compound, space group, method, result
NbW5, Cmmm, PBEsol+SOC, plasma frequency 6.7 eV; square root of the mean-square Fermi velocity 0.83 ×10⁶ m/s; ω_log 20 meV; Allen–Dynes root-mean-square phonon frequency ω2 22 meV; EPC constant λ × second moment of the phonon energy ⟨ω²⟩ 96 meV²; phonon energy ħω where cumulative λ(ω) reaches λ/2 20 meV
Ta2V3Si, P63/mmc, PBEsol+SOC, plasma frequency 3.4 eV; square root of the mean-square Fermi velocity 0.27 ×10⁶ m/s; N(EF) for both spins 0.88 per eV per atom; λep 0.77; transport electron-phonon coupling constant 0.74; phonon energy at 50% of the integrated transport EPC strength λtr 23 meV
TaNbC2, P4/mmm, r2SCAN, "ħω_p,a 7.9 eV; c-axis plasma frequency 8.0 eV"
SrNb4O6, P4/mmm, r2SCAN, plasma frequency 3.1 eV; square root of the mean-square Fermi velocity 0.47 ×10⁶ m/s; ω_log 29 meV; Allen–Dynes root-mean-square phonon frequency ω2 37 meV; EPC constant λ × second moment of the phonon energy ⟨ω²⟩ 480 meV²; phonon energy ħω where cumulative λ(ω) reaches λ/2 28 meV
distorted rutile molybdenum dioxide, -, r2SCAN, plasma frequency 2.4 eV; square root of the mean-square Fermi velocity 0.40 ×10⁶ m/s; ω_log 43 meV; Allen–Dynes root-mean-square phonon frequency ω2 53 meV; EPC constant λ × second moment of the phonon energy ⟨ω²⟩ 620 meV²; phonon energy ħω where cumulative λ(ω) reaches λ/2 42 meV
ZrVP, Pnma, r2SCAN, plasma frequency 2.7 eV; square root of the mean-square Fermi velocity 0.32 ×10⁶ m/s; ω_log 27 meV; Allen–Dynes root-mean-square phonon frequency ω2 30 meV; EPC constant λ × second moment of the phonon energy ⟨ω²⟩ 280 meV²; phonon energy ħω where cumulative λ(ω) reaches λ/2 27 meV
Sc3P2Te, P63/mmc, r2SCAN, plasma frequency 3.0 eV; square root of the mean-square Fermi velocity 0.52 ×10⁶ m/s; ω_log 26 meV; Allen–Dynes root-mean-square phonon frequency ω2 29 meV; EPC constant λ × second moment of the phonon energy ⟨ω²⟩ 110 meV²; phonon energy ħω where cumulative λ(ω) reaches λ/2 27 meV
LaPtIn, P-62m, r2SCAN, plasma frequency 3.2 eV; square root of the mean-square Fermi velocity 0.35 ×10⁶ m/s; ω_log 9.8 meV; Allen–Dynes root-mean-square phonon frequency ω2 11 meV; EPC constant λ × second moment of the phonon energy ⟨ω²⟩ 75 meV²; phonon energy ħω where cumulative λ(ω) reaches λ/2 9.9 meV
Y2Ni2Ga, Immm, r2SCAN, "ħω_p,a 5.0 eV; ωp (E ∥ b) 2.7 eV; c-axis plasma frequency 3.9 eV"
Pd2In, Pnma, r2SCAN, "ħω_p,a 3.7 eV; ωp (E ∥ b) 5.3 eV; c-axis plasma frequency 6.4 eV"
CrB-type ZrNi, -, r2SCAN, plasma frequency 3.7 eV; square root of the mean-square Fermi velocity 0.43 ×10⁶ m/s; N(EF) for both spins 0.47 per eV per atom; transport electron-phonon coupling constant 0.30; phonon energy at 50% of the integrated transport EPC strength λtr 16 meV; ħω_ph at 50% of cumulative ρ(77 K) 12 meV
LuNi2Al3, P6/mmm, r2SCAN, plasma frequency 4.3 eV; square root of the mean-square Fermi velocity 0.54 ×10⁶ m/s; ω_log 19 meV; Allen–Dynes root-mean-square phonon frequency ω2 25 meV; EPC constant λ × second moment of the phonon energy ⟨ω²⟩ 150 meV²; phonon energy ħω where cumulative λ(ω) reaches λ/2 20 meV
BaCa2Ag2Sn2, R-3m, PBEsol+SOC, plasma frequency 1.6 eV; square root of the mean-square Fermi velocity 0.39 ×10⁶ m/s; ω_log 10 meV; Allen–Dynes root-mean-square phonon frequency ω2 13 meV; EPC constant λ × second moment of the phonon energy ⟨ω²⟩ 22 meV²; phonon energy ħω where cumulative λ(ω) reaches λ/2 9.3 meV
Ta8W, I4/mmm, PBEsol+SOC, plasma frequency 7.0 eV; square root of the mean-square Fermi velocity 0.54 ×10⁶ m/s; N(EF) for both spins 1.10 per eV per atom; λep 0.72; transport electron-phonon coupling constant 0.66; phonon energy at 50% of the integrated transport EPC strength λtr 14 meV
YbCuAl, P-62m, r2SCAN, plasma frequency 3.6 eV; square root of the mean-square Fermi velocity 0.30 ×10⁶ m/s; N(EF) for both spins 0.98 per eV per atom; λep 0.24; transport electron-phonon coupling constant 0.25; phonon energy at 50% of the integrated transport EPC strength λtr 16 meV
CaRuAsF, P4/nmm, r2SCAN, "ħω_p,a 3.3 eV; c-axis plasma frequency 0.16 eV"
spinel CuRh2S4, Fd-3m, r2SCAN, plasma frequency 1.9 eV; square root of the mean-square Fermi velocity 0.18 ×10⁶ m/s; N(EF) for both spins 0.73 per eV per atom; λep 0.63; transport electron-phonon coupling constant 0.65; phonon energy at 50% of the integrated transport EPC strength λtr 16 meV
C14 Laves phase ScRe2, -, PBEsol+SOC, "ħω_p,a 3.8 eV; c-axis plasma frequency 3.7 eV"
CaAu2Si2, I4/mmm, r2SCAN, plasma frequency 5.7 eV; square root of the mean-square Fermi velocity 0.97 ×10⁶ m/s; N(EF) for both spins 0.25 per eV per atom; λep 0.38; transport electron-phonon coupling constant 0.39; phonon energy at 50% of the integrated transport EPC strength λtr 8.5 meV
Ta5Mo4Mn, P4/mmm, r2SCAN, plasma frequency 6.7 eV; square root of the mean-square Fermi velocity 0.77 ×10⁶ m/s; N(EF) for both spins 0.47 per eV per atom; λep 0.22; transport electron-phonon coupling constant 0.22; phonon energy at 50% of the integrated transport EPC strength λtr 21 meV
niobium monosulfide (NbS), P-6m2, r2SCAN, plasma frequency 6.1 eV; square root of the mean-square Fermi velocity 0.59 ×10⁶ m/s; N(EF) for both spins 0.64 per eV per atom; λep 0.60; transport electron-phonon coupling constant 0.66; phonon energy at 50% of the integrated transport EPC strength λtr 20 meV
tin sesquiselenide (Sn2Se3), P-3m1, PBEsol+SOC, plasma frequency 3.4 eV; square root of the mean-square Fermi velocity 0.56 ×10⁶ m/s; ω_log 8.7 meV; Allen–Dynes root-mean-square phonon frequency ω2 11 meV; EPC constant λ × second moment of the phonon energy ⟨ω²⟩ 86 meV²; phonon energy ħω where cumulative λ(ω) reaches λ/2 8.5 meV
SrNiGe3, I4mm, r2SCAN, "ħω_p,a 5.2 eV; c-axis plasma frequency 4.1 eV"
CaSn, Cmcm, PBEsol+SOC, plasma frequency 3.1 eV; square root of the mean-square Fermi velocity 0.43 ×10⁶ m/s; N(EF) for both spins 0.58 per eV per atom; λep 0.40; transport electron-phonon coupling constant 0.40; phonon energy at 50% of the integrated transport EPC strength λtr 10 meV
Co5Ni, P-62m, PBEsol, majority-spin plasma energy 4.7 eV; Fermi-level DOS of majority-spin electrons 0.15 per eV per atom; λ (majority spin) 0.061; λtr (majority spin) 0.058; Drude plasma energy ħω_p in the minority-spin channel 3.0 eV; minority-spin DOS at EF 0.78 per eV per atom
FeCo3, Fm-3m, PBEsol, majority-spin plasma energy 5.5 eV; Fermi-level DOS of majority-spin electrons 0.15 per eV per atom; λ (majority spin) 0.12; λtr (majority spin) 0.11; Drude plasma energy ħω_p in the minority-spin channel 4.4 eV; minority-spin DOS at EF 1.20 per eV per atom
Y5SiS4, I4/m, r2SCAN, plasma frequency 5.0 eV; square root of the mean-square Fermi velocity 0.79 ×10⁶ m/s; N(EF) for both spins 0.33 per eV per atom; λep 0.35; transport electron-phonon coupling constant 0.44; phonon energy at 50% of the integrated transport EPC strength λtr 17 meV
half-Heusler MgNiSb, -, PBEsol+SOC, plasma frequency 5.8 eV; square root of the mean-square Fermi velocity 0.69 ×10⁶ m/s; ω_log 17 meV; Allen–Dynes root-mean-square phonon frequency ω2 20 meV; EPC constant λ × second moment of the phonon energy ⟨ω²⟩ 110 meV²; phonon energy ħω where cumulative λ(ω) reaches λ/2 19 meV
AgSe2, Pnnm, r2SCAN, plasma frequency 4.6 eV; square root of the mean-square Fermi velocity 0.65 ×10⁶ m/s; N(EF) for both spins 0.45 per eV per atom; λep 0.55; transport electron-phonon coupling constant 0.62; phonon energy at 50% of the integrated transport EPC strength λtr 8.3 meV
Zr10Ga6C, P-31m, r2SCAN, "ħω_p,a 1.7 eV; c-axis plasma frequency 3.3 eV"
ScAu2, I4/mmm, r2SCAN, plasma frequency 4.6 eV; square root of the mean-square Fermi velocity 0.67 ×10⁶ m/s; ω_log 12 meV; Allen–Dynes root-mean-square phonon frequency ω2 17 meV; EPC constant λ × second moment of the phonon energy ⟨ω²⟩ 50 meV²; phonon energy ħω where cumulative λ(ω) reaches λ/2 10 meV
Nb2SnC MAX phase, P63/mmc, PBEsol+SOC, "ħω_p,a 6.0 eV; c-axis plasma frequency 4.1 eV"